compound  case  theory  remark  log10 of the Eyring rate per bond in s⁻¹ (80 °C, 1 mol/L of etchant)
HO₂⁻-induced Si–O scission in Si(OSiH₃)₂(OH)-OH (a cluster mimicking SiO₂) in aqueous medium via a pathway that preserves the reagent's O–O bond  explicit solvation by 3 further H2O, 1 mol dm⁻³ etchant, by an associative mechanism  r2SCAN-D4/SMD//B3LYP-D4  this method missed its lab check; the change with temperature is unreliable  2.8
reaction of the OH⁻ anion with In(OH)₂(H₂O)–PH₂ (model compound for InP) that cleaves the In–P linkage in water  1 additional explicit water molecule(s), etchant 1 mol/L, hydrolysis pathway  LC-ωPBE-D3(BJ)/SMD//B3LYP-D4  this method missed its lab check; the change with temperature is unreliable; the metal has fewer neighbors than in many solids, so may react far more easily than its film; the metal may hold too few waters; with so few waters the barrier may be far off; ωB97M-V's barriers on metals are below measured ones  -3.0
Si-O bond breaking by F⁻(aq) in SiO₂ modeled as a Si(OH)₂F-OSi(OH)₃ cluster  1 extra explicit H2O, 1 M etchant, associative mechanism  LC-ωPBE-D3(BJ)/SMD//B3LYP-D4  this method missed its lab check; the change with temperature is unreliable; with so few waters the barrier may be far off  2.6
the aqueous oxidation of the Si-Si bond of Si(OH)3-Si(GeH3)3 (a cluster model of SiGe) by H2O2  3 further explicit waters, etchant at 1 mol/L, multistep oxidation  ωB97M-V/C-PCM//B3LYP-D4  this method missed its lab check; the change with temperature is unreliable  -4.7